DFT results

Crystal & Symmetry & Theory & Remark & ΔH_f [eV/atom] \\
\hline
Pb3CdS2Te2 & Pm & vdW-DF2 & - & -0.53 \\
CdMgHg2S3Se & Pm & WC & doubtful: it includes the strain energy of another functional's geometry & -0.59 \\
In3Al2P3Sb2 & Cm & PET-MAD-S 1.6 (machine-learned potential) & - & -0.36 \\
BaMgBi2 & P4/nmm & MACE-MPA-0 (machine-learned potential) & - & -0.65 \\